DFT results

Compound	Symmetry	System	Method	Remark	CBM effective mass [m0]	measured
CdSbO2F	P21/m	+1% uniaxial strain along [010]	r2SCAN+D3(BJ)	-	1.29	-
Al5As3Se3	Pmm2	-	PBEsol	-	0.29	-
tetragonal perovskite SnTiO3	-	-	PBEsol	doubtful	1.00	-
gamma-magnesium hydride	-	+1.6% uniaxial strain along [010]	PBEsol	-	0.51	-
fergusonite lutetium tantalate	C2/c, #15	+1% biaxial strain in the (100) plane	PBEsol	-	1.52	-
orthorhombic Ge2SSe	Pmn21, #31	-0.8% biaxial strain in the (010) plane	rev-vdW-DF2	-	0.27	-
monoclinic Ba2GeSe4	P21/m, #11	+1% biaxial strain in the (100) plane	PBEsol	-	0.32	-
orthorhombic NaLi2Ba3SbBi2	Imm2, #44	-	vdW-DF	-	0.27	-
Cd3Zn2Se2Te3	R3m	+6.75% shear strain between [1-100] and [0001]	WC	-	0.06	-
triclinic C20H10N2	P-1, #2	at 4.5 GPa	HSE06+D3(BJ)	-	1.95	-
monoclinic SrO2 (strontium peroxide)	C2/c, #15	+0.75% shear strain between [010] and [001]	vdW-DF-cx	doubtful: the differences between the cells may be largely numerical noise or rounding	1.17	-
orthorhombic Br3F	Cmc21, #36	at 4 GPa	GLLB-SC	-	0.55	-
tetragonal Sn5Ge3O8	P4mm, #99	-	r2SCAN	-	0.26	-
tetragonal SiGe7	P-4m2, #115	at 6 GPa	rSCAN	-	0.25	-
chalcopyrite zinc silicon phosphide	-	-1.6% biaxial strain in the (001) plane	HSE06	-	0.31	unstrained ZnSiP2 (I-42d): electron mass = 0.11 m_e (300 K, Hall effect)
orthorhombic Mg3ZnSe2Te2	Pmm2, #25	-	MS-B86bl	-	0.21	-
Ca2HfO4	I4/mmm	-	LDA	-	0.49	-
orthorhombic Li8ZrSnO8	Amm2, #38	-	r2SCAN	-	0.71	-
ZnTe (zinc telluride)	-	+1.2% shear strain between [110] and [001]	PBEsol	-	0.08	unstrained ZnTe (F-43m): electron mass = 0.12 m_e (average weighted mass)
monoclinic BaPbHgO2I2	Cm, #8	-	LDA	-	0.72	-
trigonal BeCd5Te6	P3m1, #156	+1.2% biaxial strain in the (11-20) plane	PBEsol	-	0.08	-
trigonal HfZrS4	P-3m1, #164	-	TASK	-	0.81	-
trigonal Cd7BeS6Se2	P3m1, #156	+1% biaxial strain in the (11-20) plane	r2SCAN	-	0.16	-
triclinic C6H4BrPO2	P1, #1	at 2 GPa	PBEsol+D3(BJ)	-	1.43	-